First-principles data

formula	space group	system	functional	hole effective mass (harmonic mean over directions) [m_e]
Al2GaP2As	P3m1	+1.5% (10-10) biaxial strain	DFT (LDA)	0.184